First-principles data

r2SCAN predicts that a neutral oxygen vacancy (VO) in double perovskite Sr2InTaO6 (O-rich) has a defect formation energy of 5.30 eV.